Simulation summary

PBEsol gives isoferroplatinum (FePt3) (remark: not the ground state) a magnetic moment of 1.02 μB per atom. When FePt3 (disordered fcc, Fm-3m) is measured, the saturation moment per atom is 1 μB (disordered by cold working, low temperature).

PBEsol gives HgMnSSe (P3m1, No. 156) (lattice fixed to that of HgZnSSe) a magnetic moment of 1.24 μB per atom.

PBEsol predicts that VSnS4 (Cmmm, No. 65) (under 2 GPa) has a magnetic moment of 0.17 μB per atom.

PBE predicts that BiFe2SbO6 (Cm, No. 8) (+2% (100) biaxial strain, out-of-plane dimension fixed) has a magnetic moment of 1.00 μB per atom.

BLYP gives SrCr2As2 (I4/mmm, No. 139) (+2.4% [001] uniaxial strain) a magnetic moment of 0.00 μB per atom.

r2SCAN gives CuMnTi2F11 (C2/m, No. 12) a magnetic moment of 0.33 μB per atom.

PBE predicts that MnFeNi6 (P4/mmm, No. 123) (+0.8% [001] uniaxial strain) has a magnetic moment of 1.25 μB per atom.

LDA predicts that CoFe (Pm-3m) (+2% uniaxial strain along [111], other dimensions held) has a magnetic moment of 2.16 μB per atom. Experiment gives unstrained CoFe (Pm-3m) a saturation moment per atom of 2.5 μB (0 K).

r2SCAN gives Ag2CoAl (P3m1, No. 156) (under 2.5 GPa) a magnetic moment of 0.34 μB per atom.

PBE+U gives Mn3PF12 (Im-3m) a magnetic moment of 0.88 μB per atom.

PBEsol gives TiTa3Co8 (P-4m2, No. 115) a magnetic moment of 0.24 μB per atom.

r2SCAN gives TiCoGe (P-62m) a magnetic moment of 0.13 μB per atom.

PBE+rVV10L predicts that NbCrCSi (R3m) (at 6 GPa) has a magnetic moment of 0.19 μB per atom.

r2SCAN gives MgFe10ZnO16 (Cm, No. 8) a magnetic moment of 0.00 μB per atom.

r2SCAN predicts that MnZn (Pm-3m) (+2% biaxial strain in the (110) plane) has a magnetic moment of 1.93 μB per atom.

r2SCAN predicts that Co4NiPtCu2 (P2/m, No. 10) has a magnetic moment of 1.06 μB per atom.

PBE predicts that KNaNiF4 (Fmm2, No. 42) (-1.5% biaxial strain parallel to (001)) has a magnetic moment of 0.00 μB per atom.

PBE predicts that CoCdSn4 (I4/mcm) has a magnetic moment of 0.06 μB per atom.

PBE+U predicts that Ca2LuNi3O7 (Pmmm) has a magnetic moment of 0.39 μB per atom.

PBE gives MnZnOS (P3m1, No. 156) a magnetic moment of 1.25 μB per atom.

revTPSS gives BFN (P4/mmm, No. 123) (P4/mmm ordering, 33% unlike pairs) (remark: not the ground state) a magnetic moment of 0.44 μB per atom.

PBE gives FeAgSnSb (Pmn21) a magnetic moment of 0.51 μB per atom.

PBE gives Sn2MnO4 (Fmmm, No. 69) a magnetic moment of 0.00 μB per atom.

WC gives a two-dimensional structure of CrTaSe4 a magnetic moment of 0.41 μB per atom.